{"compound": "gas-phase ion-pair formation e⁻ + As(tBu) → As⁻ + tBu⁺ + e⁻", "method": "ωB97M-V//ωB97X-D3(BJ)", "remark": "not checked against measurements", "thermochemical onset at 0 K [eV]": 7.88}
{"compound": "Si", "system": "Zr interstitial (Zr_i), μ_tot(q = +2) = 2 μB, μ_tot(q = +1) = 3 μB", "method": "HSE06 + one-dimensional multiphonon theory", "remark": "the spin is unsure; from an extrapolated curve; other routes probably dominate; such values missed their lab check badly, and real capture can be far faster", "direct nonradiative multiphonon hole capture cross section at T = 300 K, initial charge state +1 [cm²]": 1.3e-18, "direct nonradiative multiphonon hole capture cross section at T = 150 K, initial charge state +1 [cm²]": 1.9e-19, "direct nonradiative multiphonon hole capture cross section at T = 450 K, initial charge state +1 [cm²]": 3.9e-18, "direct multiphonon rate coefficient for hole capture at T = 300 K into the defect with initial charge q = +1 [cm³/s]": 2.1e-11, "local Arrhenius activation energy of the cross-section for capturing a hole at charge +1, near 300 K [eV]": 0.07}
{"compound": "a-Al2O3 with a surface OH coverage of 7.2 per nm²", "system": "tetrakis(dimethylamido)molybdenum adsorbed on a full inhibitor layer of acetylacetone (enol) (bound by Hacac + OH* → C5H7O2* + H2O; 3.6 per nm²), 1.11 nm² surface unit cell, gas-phase pressure of 10 Pa", "method": "transition-state theory on optB88-vdW//r²SCAN+rVV10", "remark": "not checked against measurements; one patch of a glass that a learned potential made; the slab has a lower form; with estimated vibrations", "common logarithm of the fraction of sites occupied by the intact molecule at equilibrium at 250 °C, disregarding reactions": -7.0}
{"compound": "polar Pca2₁ phase of ZrO2 with 6.25 cat.% Y and compensating vacancies on 1.56% of O sites", "system": "(001) epitaxial film, -3% biaxial strain, alloy modeled by one Zr30Y2O63 SQS", "method": "DFT-LDA", "remark": "not checked against measurements", "lattice parameter a [Å]": 5.064, "cell length b [Å]": 4.881, "unit-cell edge c [Å]": 5.175}